Computed values

Calculations on extra O atom at an interstitial site near the amorphous ZrO$_{2}$/amorphous Al$_{2}$O$_{3}$ interface (located 5.3 Å inside the amorphous ZrO$_{2}$ layer from interface 1, coordinated by 1 O + 2 Zr at charge +2 and by 3 Zr at charge -2) with hybrid DFT (HSE06) (remark: one site in one model; a metastable level; not converged with the cell's size; its depth differs with its charge; this method missed its lab check) yield a defect level (0/-1) above E$_{V}$ of a-ZrO$_{2}$ of 2.52 eV, an E$_{c}$ − E(0/-1), amorphous ZrO$_{2}$ of 2.54 eV, a defect level (0/-1) above E$_{V}$ of a-Al$_{2}$O$_{3}$ of 2.54 eV and an E$_{c}$ − E(0/-1), amorphous Al$_{2}$O$_{3}$ of 2.89 eV.